Calculated properties

Task: estimate the SevenNet-l3i5 (machine-learned potential) result for AgRhS2 (R3m) (remark: without LO-TO splitting).
Answer: highest Γ-point phonon frequency 325 cm⁻¹

Task: estimate the r2SCAN meta-GGA result for BeZn2S3 (P3m1, No. 156).
Answer: mean atomic volume 18 Å³ per atom

Task: estimate the DFT (PBEsol) result for Au8SeF6 (R-3).
Answer: formation energy from the elements -0.4 eV/atom

Task: estimate the r²SCAN+D3(BJ) result for NaRhF6 (R-3, No. 148) ((0001)-plane biaxial strain: -1.6%).
Answer: average DOS within approximately ±0.2 eV of the Fermi level 0.675 states/eV per atom, degree of spin polarisation around EF -100 %, maximum atom-resolved spin moment 1.096 μ_B, elastic strain energy 0.482 meV per atom and ⟨σ∥⟩ (tension positive) -0.461 GPa